Calculations on a Ga atom (neighbours O at 1.82, 1.90, 1.93 and 2.16 Å; H at 1.79 Å; nearest metal Zn at 2.99 Å; 1.79 Å from the defect) at an O vacancy holding one H (charge +1; as H on metal; the missing O was bonded to 1 In, 2 Ga and 1 Zn; nearest metals Ga at 1.9 Å, Zn at 2.1 Å, In at 2.3 Å, Ga at 2.5 Å and Ga at 2.9 Å) in amorphous InGaZnO4 with r2SCAN (remark: not checked against measurements; a learned potential made the glass; without the cell's charged background, about 0.2 eV higher per unit of positive charge; with the core hole its sign may differ) yield an initial-state Ga 1s binding-energy shift (relative to its element's mean in the defect-free film) of 0.36 eV and an initial-state Ga 1s binding-energy shift (relative to the same atom without the defect) of 0.21 eV.
Calculations on N$_\text{i}$ in Al$_2$Sc intermetallic (Fd$\bar{3}$m, no. 227) with RPBE + defect scattering theory (remark: not checked against measurements) yield a residual resistivity in the dilute limit of 24.8 μΩ cm per at.%.
With r²SCAN ΔSCF on r²SCAN+rVV10 geometries, we obtain for a surface Ru atom (bonded to 9 Ru, and to Cl of the adsorbate; 1.2 Å below the adsorbate-free surface's top heavy atom; one of 2 alike) beside intact adsorbed TaCl5 on Ru(0001) slab with an ordered (2×2) overlayer of O adatoms in threefold hcp positions (¼ monolayer) (coverage 0.99 per nm²) (remark: its lab check passed, but had no case like this) a core-level Ru 3d5/2 binding energy (from the Fermi level, calibrated to one measured line) of 279.63 eV, a core-level Ru 3d5/2 binding-energy shift (relative to the substrate's own line) of -0.36 eV, an initial-state part of the Ru 3d5/2 shift (relative to the substrate's own line) of -0.32 eV and a final-state (screening) part of the Ru 3d5/2 shift (relative to the substrate's own line) of -0.04 eV.
With scalar-relativistic r²SCAN, we obtain for an isolated neutral Li–Sb atom pair (lowest electronic state found, spin-unrestricted) a net number of unpaired spins (1.4 Å apart) of 0.00, a net number of unpaired spins (1.5 Å apart) of 0.00, a net number of unpaired spins (1.6 Å apart) of 2, a net number of unpaired spins (1.8 Å apart) of 2, a net number of unpaired spins (2 Å apart) of 2 and a net number of unpaired spins (2.2 Å apart) of 2.
Calculations on polar orthorhombic (Pca21) HfO$_2$ with Al on 6.25% of the cation sites and compensating vacancies on 1.56% of the O sites ((111) film at 0% biaxial strain, one quasi-random Hf30Al2O63 cell, single domain, axis 1 the long one and 3 along the polarization as counted from fluorite) with r²SCAN+rVV10 (remark: not checked against measurements) yield an elastic constant C11 of 336 GPa, an elastic constant C22 of 400 GPa, an elastic constant C33 of 406 GPa, an elastic constant C23 of 133 GPa, an elastic constant C13 of 98 GPa and an elastic constant C12 of 130 GPa.
With PBEsol ΔSCF on r²SCAN+rVV10 geometries, we obtain for a surface Zn atom (bonded to 4 O; 1.2 Å below the adsorbate-free surface's top heavy atom; one of 3 alike) beside reacted SiCl4 (split into Cl3Si (on O) and Cl (on Zn)) on (0001) face of wurtzite-structure ZnO after hydroxylation, carrying 5.6 OH bridges per nm² (coverage 0.92 per nm²) (remark: its lab check passed, but had no case like this; the slab has an unscreened polarization field; the slab's own field lowers the top's lines by roughly 0.2 eV against the substrate's; its calibration, in a metal, may not carry over; other products may be lower) a core-level Zn 2p3/2 binding energy (from the vacuum level of the adsorbate-free surface, calibrated to one measured line) of 1024.55 eV.
With PBEsol ΔSCF on r²SCAN+rVV10 geometries, we obtain for an As atom (bonded to 3 Cl, and to Cu of the surface) of intact adsorbed AsCl3 on bare Cu(111) slab (coverage 1.14 per nm²) (remark: not checked against measurements; at best metastable, as a reacted form is lower) a core-level As 3d5/2 binding-energy shift (relative to As bonded to 3 Cl in gaseous AsCl3, after adding the adsorbate-free surface's work function) of -3.33 eV.
With PBE0-D3(BJ)//ωB97X-D3(BJ), we obtain for the gas-phase ion-pair formation e⁻ + GeMe2Cl2 → GeMe2Cl⁺ + Cl⁻ + e⁻ (remark: not checked against measurements) a thermochemical threshold energy at 0 K of 7.63 eV.
Calculations on the reaction cyclo[C(CH3)CH2CH2CHCH]* → MeCpH* + H* on Al/Sc-terminated Al3Sc(111) (MeCpH: 1-methylcyclopentadiene) with r²SCAN+rVV10//rev-vdW-DF2 (remark: the same calculation in rev-vdW-DF2 missed its lab check) yield an activation barrier from the adsorbed reactant of 0.79 eV.
With B2GP-PLYP-D3(BJ)//ωB97X-D3(BJ), we obtain for dissociative electron attachment to gas-phase MoBr$_3$ yielding Br⁻ and MoBr$_2$ (remark: not checked against measurements) a thermochemical threshold energy at 0 K of 0.19 eV.
Calculations on interstitial H near the SiO$_2$/4H-SiC interfaces on both polar faces (4.1 Å into the amorphous SiO2 from interface 2, the C face, (000-1), of 4H-SiC against SiO2, bonded to 1 O at charge +1, bonded to 1 Si at charge -1) with HSE06 (remark: one site in one model; a metastable level; this method missed its lab check) yield a transition level above valence band of 4H-SiC (0/-1) of 2.16 eV, a transition level below conduction band of 4H-SiC (0/-1) of 0.97 eV, a transition level above valence band of amorphous SiO2 (0/-1) of 4.36 eV and a transition level below conduction band of amorphous SiO2 (0/-1) of 3.11 eV.
Calculations on the gas-phase protolysis SiBr4 + HI → SiBr3I + HBr with CCSD(T)//ωB97X-D3(BJ) yield a reaction enthalpy at 298 K of 9.9 kJ/mol.
Calculations on gaseous TeOF4⁻ (doublet, anion of: tetrafluorooxotellurium) with ωB97X-D3(BJ) yield a Hirshfeld charge on the Te atom of 0.67 e, a Hirshfeld charge on the O atom of -0.48 e, a Hirshfeld charge on each F atom of -0.30 e, a Hirshfeld spin population on the Te atom of 0.39, a Hirshfeld spin population on the O atom of 0.06 and a Hirshfeld spin population on each F atom of 0.14.
With HSE06, we obtain for Au$_\text{i}$ in h-boron nitride (remark: a lower state may be missing; this method missed its lab check on levels) a zero phonon line (hole capture at charge 0) of 3.40 eV, a relaxation energy (hole capture at charge 0) of 1.05 eV, a mean phonon energy (hole capture at charge 0) of 86 meV, a classical barrier to nonradiative capture (hole capture at charge 0) of 1.32 eV, an emission peak if radiative (hole capture at charge 0) of 2.35 eV and an emission width at 300 K (hole capture at charge 0) of 0.73 eV.
With a collision-limit estimate on r²SCAN-D4//PBE0-D3(BJ) with Lindemann falloff, we obtain for the gas-phase reaction CHCCHCCF2 → CHCCCCF2 + H (remark: not checked against measurements) a log10 of an upper bound on the rate constant in s⁻¹ (300 °C, in 100 Pa of N2) of -10.9.
With ωB97M-V//ωB97X-D3(BJ), we obtain for gaseous TeCl(OEt) (name: chloro(ethoxo)tellurium) a Te 5p share of the orbital emptied by vertical ionization of 82 %, a Cl 3p share of the orbital emptied by vertical ionization of 11 %, a O 2p share of the orbital emptied by vertical ionization of 4 % and a root-mean-square radius of the orbital emptied by vertical ionization of 1.7 Å.
With r²SCAN-D4/SMD//B3LYP-D4 with no outer waters, we obtain for the formation of trigonal bipyramidal [WO$_2$(OH)$_2$(H$_2$O)] (singlet) from distorted octahedral [WO$_2$(OH)$_2$(H$_2$O)$_2$] (singlet) in water (balanced by liquid water) (remark: not checked against measurements) a standard Gibbs energy change at 25 °C of 3.3 kJ/mol.
With transition-state theory on r²SCAN+rVV10, we obtain for the reaction Si-O + HF → Si-F + H-O of one molecule with one Si-O bond in hydrogen-free silicon oxycarbide glass with 9 atomic percent carbon (simulated as Si$_{42}$C$_{10}$O$_{64}$) (at one 1.6 Å bond picked as typical, with the attacked Si bonded to 3 O and 1 C, and the leaving O to 2 Si at an angle of 131° to the bond) (remark: not checked against measurements; the glass is a bond-switching model; the attacked bond doesn't fully break; a higher saddle may lie on the way; no tunnelling or back reaction) a log10 of the prefactor in s⁻¹ (including the zero-point term, 25 °C) of 11.7, a log10 of the rate constant in s⁻¹ (once the molecule is beside the bond, 400 °C) of 0.4, a log10 of the rate per bond in s⁻¹ (in equilibrium with the gas at 1 bar, 400 °C) of -3.1, a log10 of the prefactor in s⁻¹ (including the zero-point term, 400 °C) of 11.4, a log10 of the rate constant in s⁻¹ (once the molecule is beside the bond, 900 °C) of 5.0 and a log10 of the rate per bond in s⁻¹ (in equilibrium with the gas at 1 bar, 900 °C) of 0.5.
With r²SCAN with semicore states, we obtain for an O atom (bonded to 3 In at 2.05 to 2.15 Å) in amorphous In2O3 (defect-free, quenched sample 1) (remark: such values missed their lab check; a learned potential made the glass) a quadrupole coupling C_Q of ¹⁷O of 5.20 MHz.
With DD-r²SCAN, we obtain for Cr$_\text{Si}$ in β-trisilicon tetranitride (P6$_3$/m, no. 176) (net spin 1 μB at charge +1 and 2 μB at charge 0) (remark: such values missed their lab check) an emission width at 0 K (electron capture at charge +1) of 0.63 eV.
Calculations on one H2 molecule in HfO$_2$ with an amorphous structure (at one cell's bottleneck, in a ring of 4 Hf and 4 O atoms, centred 1.61 Å from the nearest atom of the undisturbed glass, closest contact H to O 1.82 Å) with rev-vdW-DF2 on r²SCAN+rVV10 geometries (remark: not checked against measurements; a learned potential made the glass; for the intact gas, which may also react with the glass) yield a barrier to permeation (highest point of the easiest path through the glass, relative to the free gas) of 2.01 eV and a barrier to diffusion (highest point of the easiest path through the glass, relative to the lowest site) of 1.81 eV.
With ωB97M-V//ωB97X-D3(BJ), we obtain for dissociative electron attachment to gas-phase ReF$_5$ yielding F⁻ and ReF$_4$ (remark: not checked against measurements) a thermochemical threshold energy at 0 K of 0.71 eV.
Calculations on the metal atom (of those within 4 Å) whose 1s level changes most at interstitial H (charge +1) in In-Ga-Zn oxide (amorphous, 5:1:3 metal atomic ratio) with HSE06 ΔSCF on r²SCAN geometries (remark: not checked against measurements; a learned potential made the glass; without the cell's charged background, about 0.2 eV higher per unit of positive charge; some sites include a lasting rearrangement of the glass) yield a core-level In 3d binding-energy shift (relative to its element's mean in the defect-free film, mean over 8 sites where that is In) of 0.28 eV, a core-level In 3d binding-energy shift (relative to its element's mean in the defect-free film, lowest of 8 sites where that is In) of -0.15 eV, a core-level In 3d binding-energy shift (relative to its element's mean in the defect-free film, highest of 8 sites where that is In) of 0.82 eV, a core-level In 3d binding-energy shift (relative to its element's mean in the defect-free film, mean over the 5 sites where it's bonded to 5 O) of 0.32 eV and a core-level In 3d binding-energy shift (relative to its element's mean in the defect-free film, mean over the 3 sites where it's bonded to 6 O) of 0.21 eV.
With r2SCAN, we obtain for a Ga atom (bonded to 4 O; 3.72 Å from the defect) at interstitial H (charge -1; as H on metal; nearest metals Zn at 1.7 Å, Zn at 1.7 Å, Ga at 2.8 Å, Ga at 3.0 Å and Ga at 3.4 Å) in In-Ga-Zn oxide (amorphous, 1:3:2 metal atomic ratio) (remark: not checked against measurements; a learned potential made the glass; usually not the lowest form at this charge; without the cell's charged background, about 0.2 eV higher per unit of positive charge; with the core hole its sign may differ) an initial-state Ga 1s binding-energy shift (relative to its element's mean in the defect-free film) of -0.06 eV and an initial-state Ga 1s binding-energy shift (relative to the same atom without the defect) of 0.04 eV.
Calculations on an O atom (bonded to 3 In at 2.09 to 2.21 Å) in In-Ga-Zn oxide (amorphous, 3:1:1 metal atomic ratio) (defect-free, quenched sample 4) with r2SCAN (remark: such values missed their lab check; a learned potential made the glass; the sign means little, as η is near 1) yield a quadrupole coupling C_Q of ¹⁷O of 1.62 MHz and a field-gradient asymmetry η of 0.99.
With scalar-relativistic r²SCAN, we obtain for an isolated neutral Be–Fe atom pair (lowest electronic state found) a highest occupied orbital energy (0.8 Å apart) of -3.59 eV, a highest occupied orbital energy (0.9 Å apart) of -4.12 eV, a highest occupied orbital energy (1 Å apart) of -4.25 eV, a highest occupied orbital energy (1.1 Å apart) of -4.03 eV, a highest occupied orbital energy (1.2 Å apart) of -4.23 eV and a highest occupied orbital energy (1.3 Å apart) of -4.20 eV.
With PBEsol on r²SCAN geometries, we obtain for the (111) coherent twin boundary in GaAs (gallium(III) arsenide) (F$\bar{4}$3m, no. 216) (a rotation twin, with 2×10²⁰ free electrons per cm³) (remark: not checked against measurements) a fault energy of 23.5 mJ/m².
Calculations on dissociative electron attachment to gas-phase AsFCl yielding F⁻ and AsCl with CCSD(T)//ωB97X-D3(BJ) (remark: not checked against measurements) yield a thermochemical threshold energy at 0 K of 0.99 eV.
With HSE06, we obtain for polar orthorhombic (Pca21) HfO$_2$ with Ti on 12.5% of the cation sites (stress-free, one quasi-random Hf28Ti4O64 cell) (remark: not checked against measurements) a calculated band gap (counting any defect levels) of 4.7 eV.
Calculations on the gas-phase reaction [ZnCl(NEtMe)]2 → 2 ZnCl(NEtMe) with PBE0-D3(BJ) (remark: not checked against measurements) yield a dissociation enthalpy at 298 K of 178.0 kJ/mol and a reaction entropy at 298 K and 1 bar of 217 J/(mol K).
Calculations on the gas-phase reaction CuCp(py) → CuCp + pyridine (py: pyridine) with r²SCAN-D4//PBE0-D3(BJ) (remark: this method missed its lab check) yield a bond dissociation enthalpy at 298 K of 191.5 kJ/mol.
With r²SCAN+rVV10, we obtain for wurtzite Al0.67Sc0.33N with Zn on 2.08% of the cation sites and Ti on 2.08% of the cation sites (stress-free, one quasi-random Al30Sc16TiZnN48 cell) an effective coordination number of Ti of 4.0, a mean bond length of Ti of 1.947 Å, an effective coordination number of N of 3.8 and a mean bond length of N of 1.948 Å.